Computed values

YMgB (No. 63)
functional: r²SCAN
intensity reflection coefficient at 450 nm: 57 %
intensity reflection coefficient at 550 nm: 59 %
intensity reflection coefficient at 633 nm: 62 %
intensity reflection coefficient at 650 nm: 63 %